First-principles data

We ran HSE06 on a C dangling bond (backed by three Si) with added Cl near the interface of SiO2 on the polar faces of 4H-SiC (1.0 Å into the 4H-SiC from interface 2, the C face, (000-1), of 4H-SiC against SiO2) (remark: one site in one model; shallow levels aren't counted; a lower structure may be missing) and found that its stable charge across the gap of 4H-SiC is 0.00 e.